Computed values

r2SCAN meta-GGA predicts that C2 Hf1 Mo1 in P6₃/mmc has an atomic volume of 11 A^3/atom.